First-principles data

| formula | case | method | remark | result |
|---|---|---|---|---|
| gaseous Co(CO)3⁻ | singlet, anion of: tricarbonylcobalt | PBE0-D3(BJ)//ωB97X-D3(BJ) | - | singlet–triplet electronic energy gap (ET − ES) 0.23 eV |
| gaseous VOBr2⁺ | singlet, cation of: dibromooxovanadium | r2SCAN-D4//ωB97X-D3(BJ) | - | singlet–triplet electronic energy gap (ET − ES) 1.04 eV |
| gaseous TiF3⁻ | singlet, anion of: titanium trifluoride | r2SCAN-D4//ωB97X-D3(BJ) | - | singlet–triplet electronic energy gap (ET − ES) 0.12 eV |
| gaseous RhO(OH)2⁻ | singlet, anion of: dihydroxooxorhodium | B2GP-PLYP-D3(BJ)//ωB97X-D3(BJ) | a ground state's spin is unsure | singlet–triplet electronic energy gap (ET − ES) 0.17 eV |
| gaseous TaCl3(NMe2)⁻ | singlet, anion of: trichloro(dimethylamido)tantalum | B2GP-PLYP-D3(BJ)//ωB97X-D3(BJ) | a ground state's spin is unsure | singlet–triplet electronic energy gap (ET − ES) 0.11 eV |
| gaseous NbO(NH2)2⁻ | singlet, anion of: diamidooxoniobium | r2SCAN-D4//ωB97X-D3(BJ) | - | singlet–triplet electronic energy gap (ET − ES) 0.30 eV |
| gaseous IrMeF3⁺ | singlet, cation of: trifluoro(methyl)iridium | ωB97M-V//ωB97X-D3(BJ) | - | singlet–triplet electronic energy gap (ET − ES) 0.19 eV |
| gaseous IrO2I2⁻ | singlet, anion of: diiododioxoiridium | B2GP-PLYP-D3(BJ)//ωB97X-D3(BJ) | - | singlet–triplet electronic energy gap (ET − ES) 1.33 eV |
| gaseous HfMeCl | name: chloro(methyl)hafnium | PBE0-D3(BJ)//ωB97X-D3(BJ) | - | singlet–triplet electronic energy gap (ET − ES) 0.29 eV |
| gaseous PdF3⁻ | singlet, anion of: palladium trifluoride | PBE0-D3(BJ)//ωB97X-D3(BJ) | - | singlet–triplet electronic energy gap (ET − ES) 0.20 eV |
| gaseous Mo(EtCp)(CO)2⁻ | singlet, anion of: dicarbonyl(ethylcyclopentadienyl)molybdenum | B2GP-PLYP-D3(BJ)//ωB97X-D3(BJ) | - | singlet–triplet electronic energy gap (ET − ES) 0.45 eV |
| gaseous La(SH)2⁻ | singlet, anion of: bis(sulfanyl)lanthanum | r2SCAN-D4//ωB97X-D3(BJ) | a ground state's spin is unsure | singlet–triplet electronic energy gap (ET − ES) -0.07 eV |
| gaseous HfCp(OH) | name: (cyclopentadienyl)(hydroxo)hafnium | B2GP-PLYP-D3(BJ)//ωB97X-D3(BJ) | - | singlet–triplet electronic energy gap (ET − ES) 0.19 eV |
| gaseous TiF2(OH)⁻ | singlet, anion of: difluoro(hydroxo)titanium | r2SCAN-D4//ωB97X-D3(BJ) | - | singlet–triplet electronic energy gap (ET − ES) 0.12 eV |
| gaseous Cu(NMe2)2⁺ | singlet, cation of: bis(dimethylamido)copper | ωB97M-V//ωB97X-D3(BJ) | a ground state's spin is unsure; spin-contaminated | singlet–triplet electronic energy gap (ET − ES) 0.05 eV |
| gaseous LaH | name: lanthanum monohydride | PBE0-D3(BJ)//ωB97X-D3(BJ) | - | singlet–triplet electronic energy gap (ET − ES) 0.02 eV |
| gaseous Rh(NMe2)2⁺ | singlet, cation of: bis(dimethylamido)rhodium | PBE0-D3(BJ)//ωB97X-D3(BJ) | a ground state's spin is unsure | singlet–triplet electronic energy gap (ET − ES) 0.07 eV; Eel(S = 2) − Eel(S = 0) 0.27 eV |
| gaseous Ru(C4H6) | name: (butadiene)ruthenium | B2GP-PLYP-D3(BJ)//ωB97X-D3(BJ) | - | singlet–triplet electronic energy gap (ET − ES) 0.55 eV |
| gaseous IrOF | name: fluorooxoiridium | ωB97M-V//ωB97X-D3(BJ) | - | singlet–triplet electronic energy gap (ET − ES) 0.55 eV |
| gaseous RuOF4 | name: tetrafluorooxoruthenium | PBE0-D3(BJ)//ωB97X-D3(BJ) | - | singlet–triplet electronic energy gap (ET − ES) 0.26 eV |
| gaseous Zr(NEt2)2 | name: bis(diethylamido)zirconium | PBE0-D3(BJ)//ωB97X-D3(BJ) | a ground state's spin is unsure | singlet–triplet electronic energy gap (ET − ES) -0.01 eV |
| gaseous HfF2(NH3) | name: amminedifluorohafnium | B2GP-PLYP-D3(BJ)//ωB97X-D3(BJ) | the spin-orbit correction may lower a closed shell slightly too much | singlet–triplet electronic energy gap (ET − ES) 0.61 eV |
| gaseous Hf(SH)2 | name: bis(sulfanyl)hafnium | ωB97M-V//ωB97X-D3(BJ) | - | singlet–triplet electronic energy gap (ET − ES) 0.57 eV |
| gaseous PdCp(NH2) | name: amido(cyclopentadienyl)palladium | ωB97M-V//ωB97X-D3(BJ) | - | singlet–triplet electronic energy gap (ET − ES) 0.15 eV |